Calculated properties

Within r2SCAN, tetragonal ScPdPt6 (space group #123) is found to have a calculated band-gap energy of 0.0 eV.
orthorhombic Ba2GdInSe5 (space group #36) was studied in r2SCAN, where its bulk elastic modulus equals 37 GPa.